DFT results

Formula  Symmetry  System  Theory  Remark  Result
(0001)-oriented AlClSe2TeTi surface  P-3m1  -  r²SCAN+D4  -  surface energy γ 0.07 J/m2
GdGe38NaS32Se8  P1  -  HSE06 hybrid DFT  -  theoretical E_gap 1.56 eV
K2MgS4Ti  Fddd  -  r²SCAN+rVV10  -  formation enthalpy -1.55 eV per atom
Ba3SrF8  I4/mmm  -  EOM-CCSD  -  mean F-center absorption energy (EOM-CCSD) 2.75 eV; position of the lowest-energy component of the F-center band from equation-of-motion CCSD 2.45 eV; F-center band splitting (EOM-CCSD) 0.58 eV
(001)-oriented N5V4 surface  I4/m  -  r2SCAN meta-GGA  -  workfunction 4.09 eV
O47Si24  P2  -  r²SCAN+rVV10  -  bulk modulus K 27 GPa
CsSc4O2N3  R-3m  -  r²SCAN+rVV10  -  shear modulus μ 100 GPa; modulus of elasticity 247 GPa
AuAlTe2  I-42d  -  HSE06 hybrid DFT  -  theoretical direct gap Eg^dir 1.13 eV; theoretical energy gap including spin-orbit interaction 0.95 eV
BP  R3m  interstitial H  r²SCAN, against HSE06's band edges  -  position of the defect's donor level below E_CBM 1.04 eV; acceptor transition level relative to the valence band maximum 1.03 eV; deepest defect energy level (above the VBM or below the CBM, whichever is closer) 1.03 eV; formation energy of H_i⁺ at the VBM 2.38 eV
Be5SeTe4  I-4  -  HSEsol  -  theoretical direct gap Eg^dir 3.15 eV; density 5.07 g/cm3; ΔE vs. competing phases 16 meV per atom
Pr2TbTaN4  C2/c  (20-1) surface  r2SCAN meta-GGA  -  Ead (intact NH3, r2SCAN) -0.72 eV
Be2CdMgS4  I-4  -  r2SCAN meta-GGA  -  density 3.16 g/cm3; ΔE vs. competing phases 49 meV per atom; cohesive energy per atom 3.96 eV per atom
(001)-oriented Cu3NbPb10 surface  I4/m  slab: large  r2SCAN meta-GGA  -  hydrogen adsorption energy calculated with the r²SCAN functional 0.34 eV
half-Heusler ScPtSb  F-43m  (110) surface  HSE06, as a correction to r²SCAN+rVV10  -  ionization energy of the lowest-energy surface (HSE06) 4.06 eV; electron affinity χ calculated with HSE06 3.10 eV
(100)-oriented Al4Ca4PrTb3Te16 surface  P1  -  r²SCAN+rVV10  -  surface energy γ 0.50 J/m2
Y3Cu4Si4  Pmmn  -  r2SCAN meta-GGA  -  net spin moment 0.00 μ_B/atom
Se5Sn2Sr3  C2/m  -  r²SCAN+rVV10  -  formation enthalpy -1.58 eV per atom
Ba7HfIn4O24Ta4  R3m  -  r2SCAN meta-GGA  -  net spin moment 0.00 μ_B/atom
C2UZr  Fd-3m  neutral C vacancy, C-rich  r2SCAN meta-GGA  -  defect formation enthalpy ΔHf 1.88 eV
Be2TeSe  Cmmm  -  r²SCAN+rVV10  -  formation enthalpy -0.61 eV per atom
F6TbY  P321  -  r2SCAN meta-GGA  -  shear modulus μ 60 GPa; modulus of elasticity 157 GPa
Ta8SeS  Cm  -  r2SCAN meta-GGA  -  formation enthalpy -0.31 eV per atom
Ba2BiLaO6  P2_1/c  interstitial He  r2SCAN meta-GGA  -  difference in total cell magnetic moment (with minus without one interstitial He atom) 0.00 Bohr magnetons
IrNi2O8Pd  Cmm2  -  r2SCAN meta-GGA  -  theoretical E_gap 0.00 eV
Ba7Mg2Nb6O24  R-3m  -  HSE06 hybrid DFT  -  theoretical E_gap 4.03 eV
Cl6Cs2LiSb  Fm-3m  -  r²SCAN+rVV10  -  atomic volume 28.3 Å3/atom
In5NaS4Se4  F-43m  -  r²SCAN+rVV10  -  formation enthalpy -0.74 eV per atom
CoAl2  Fm-3m  -  r2SCAN meta-GGA  -  bulk modulus K 127 GPa
(001)-oriented O4PbSnZn4 surface  P1  -  r2SCAN meta-GGA  on the ZnO side of (001), O next to Zn, H to O  adsorption energy ΔE_ads of H2O dissociated into neighboring fragments, calculated with r2SCAN -0.51 eV
Zr5Te4  I4/m  -  r²SCAN+rVV10  -  density 7.12 g/cm3; ΔE vs. competing phases -7 meV per atom; cohesive energy per atom 5.42 eV per atom; density of states at the Fermi energy 0.62 per eV per atom
BeLiN4PSn  Pc  -  HSE06 hybrid DFT  -  theoretical direct gap Eg^dir 4.57 eV
Au3LuO6  P3_121  -  r2SCAN meta-GGA  -  theoretical direct gap Eg^dir 1.57 eV